{"formula": "triclinic CuC10N4H4S4Cl2", "sg": "P-1", "xc": "r2SCAN+rVV10 shifted to the HSE06 gap", "RI at 589 nm (vibration direction 21° from a)": 1.71, "n (λ = 589 nm, E at 49° to b)": 2.14, "n (λ = 589 nm, E at 43° to b)": 3.00}
{"formula": "trigonal LiBaFeF6", "sg": "P312", "xc": "r2SCAN+U shifted to the HSE06 gap", "ordinary index no at 589 nm (E ⊥ c)": 1.49, "n (E ∥ c, λ = 589 nm)": 1.50}
{"formula": "monoclinic Cs2Al2O3F2", "sg": "C2/m", "xc": "r2SCAN shifted to the HSE06 gap", "refractive index n along [010] at λ = 589 nm": 1.57, "RI at 589 nm (vibration direction 19° from a)": 1.57, "589 nm refractive index for polarization 18° off the c-axis": 1.58}
{"formula": "CsTlHgCl6", "sg": "P312", "xc": "r2SCAN+rVV10 shifted to the HSE06 gap", "ordinary index no at 589 nm (E ⊥ c)": 1.83, "n (E ∥ c, λ = 589 nm)": 1.82}
{"formula": "monoclinic BaTc2O8", "sg": "C2/m", "xc": "r2SCAN shifted to the HSE06 gap", "refractive index n along [010] at λ = 589 nm": 2.07, "RI at 589 nm (vibration direction 13° from a)": 2.10, "589 nm refractive index for polarization 18° off the c-axis": 2.12}
{"formula": "hexagonal NaSrI3", "sg": "P-6", "xc": "r2SCAN+rVV10 shifted to the HSE06 gap", "ordinary index no at 589 nm (E ⊥ c)": 1.86, "n (E ∥ c, λ = 589 nm)": 1.93}
{"formula": "monoclinic Ca3IrO6", "sg": "P21/c", "xc": "r2SCAN shifted to the HSE06 gap", "RI at 589 nm (vibration direction 48° from a)": 2.64, "589 nm refractive index for polarization 31° off the c-axis": 2.74, "n (λ = 589 nm, E at 34° to b)": 2.92}
{"formula": "monoclinic Rb3Pb2PuS6", "sg": "C2/m", "xc": "r2SCAN+rVV10 shifted to the HSE06 gap", "589 nm refractive index for polarization 27° off the c-axis": 2.43, "n (λ = 589 nm, E at 27° to b)": 2.56, "index of refraction at 589 nm approximately perpendicular to the bc-plane": 2.62}
{"formula": "monoclinic MoO2(OH)2·H2O", "sg": "Pc", "experiment": "MoO3(H2O)2 (sidwillite, P21/c): refractive index 2.21 (at 589 nm, middle principal value)", "xc": "r2SCAN+rVV10 shifted to the HSE06 gap", "RI at 589 nm (vibration direction 21° from a)": 1.93, "refractive index n along [010] at λ = 589 nm": 2.01, "589 nm refractive index for polarization 34° off the c-axis": 2.02}
{"formula": "monoclinic RbMnF4", "sg": "P21/c", "xc": "r2SCAN+U shifted to the HSE06 gap", "RI at 589 nm (vibration direction 39° from a)": 1.57, "refractive index n along [010] at λ = 589 nm": 1.57, "589 nm refractive index for polarization 40° off the c-axis": 1.59}
{"formula": "CsMoO2(PO4)", "sg": "Fddd", "xc": "r2SCAN shifted to the HSE06 gap", "refractive index at 589 nm for light polarized along a": 1.86, "refractive index n along [010] at λ = 589 nm": 1.86, "n (E ∥ c, λ = 589 nm)": 1.94}
{"formula": "orthorhombic AgSCl5", "sg": "Imma", "xc": "r2SCAN+rVV10 shifted to the HSE06 gap", "refractive index at 589 nm for light polarized along a": 2.66, "refractive index n along [010] at λ = 589 nm": 3.60, "n (E ∥ c, λ = 589 nm)": 2.59}
{"formula": "monoclinic K2SnI2Br2", "sg": "C2/m", "xc": "r2SCAN+rVV10 shifted to the HSE06 gap", "index of refraction at 589 nm approximately perpendicular to the bc-plane": 2.04, "refractive index n along [010] at λ = 589 nm": 2.23, "589 nm refractive index for polarization 4° off the c-axis": 2.24}
{"formula": "BiScTeO6", "sg": "P-31c", "xc": "r2SCAN shifted to the HSE06 gap", "ordinary index no at 589 nm (E ⊥ c)": 2.18, "n (E ∥ c, λ = 589 nm)": 2.14}
{"formula": "(H3O)TcO4", "sg": "P1", "xc": "r2SCAN+rVV10 shifted to the HSE06 gap", "refractive index at 589 nm for light polarized along a": 2.01, "n (λ = 589 nm, E at 12° to b)": 2.01, "589 nm refractive index for polarization 27° off the c-axis": 2.06}
{"formula": "monoclinic Sr2CaWO6", "sg": "P21/c", "xc": "r2SCAN shifted to the HSE06 gap", "589 nm refractive index for polarization 10° off the c-axis": 2.04, "refractive index n along [010] at λ = 589 nm": 2.05, "index of refraction at 589 nm approximately perpendicular to the bc-plane": 2.06}
{"formula": "K2Np2O7", "sg": "Imma", "xc": "r2SCAN shifted to the HSE06 gap", "refractive index at 589 nm for light polarized along a": 2.03, "refractive index n along [010] at λ = 589 nm": 2.06, "n (E ∥ c, λ = 589 nm)": 2.04}
{"formula": "monoclinic MgNiSi2O6", "sg": "C2/c", "xc": "r2SCAN+U shifted to the HSE06 gap", "RI at 589 nm (vibration direction 36° from a)": 1.71, "589 nm refractive index for polarization 48° off the c-axis": 1.72, "refractive index n along [010] at λ = 589 nm": 1.73}
{"formula": "NaBiGeS3", "sg": "P21/m", "xc": "r2SCAN+rVV10 shifted to the HSE06 gap", "RI at 589 nm (vibration direction 19° from a)": 2.86, "589 nm refractive index for polarization 35° off the c-axis": 3.08, "refractive index n along [010] at λ = 589 nm": 4.20}
{"formula": "trigonal Rb3LiCu2F9", "sg": "P-3m1", "xc": "r2SCAN shifted to the HSE06 gap", "ordinary index no at 589 nm (E ⊥ c)": 1.64, "n (E ∥ c, λ = 589 nm)": 1.63}
{"formula": "rhombohedral PuI3", "sg": "R-3", "xc": "r2SCAN+rVV10 shifted to the HSE06 gap", "ordinary index no at 589 nm (E ⊥ c)": 2.12, "n (E ∥ c, λ = 589 nm)": 2.03}
{"formula": "NaZnAsO4", "sg": "P63", "xc": "r2SCAN shifted to the HSE06 gap", "ordinary index no at 589 nm (E ⊥ c)": 1.69, "n (E ∥ c, λ = 589 nm)": 1.66}
{"formula": "trigonal RbAgNpCl6", "sg": "P-31c", "xc": "r2SCAN+rVV10 shifted to the HSE06 gap", "ordinary index no at 589 nm (E ⊥ c)": 1.77, "n (E ∥ c, λ = 589 nm)": 1.73}
{"formula": "rhombohedral K3In3SnS8", "sg": "R-3m", "xc": "r2SCAN+rVV10 shifted to the HSE06 gap", "ordinary index no at 589 nm (E ⊥ c)": 2.43, "n (E ∥ c, λ = 589 nm)": 2.28}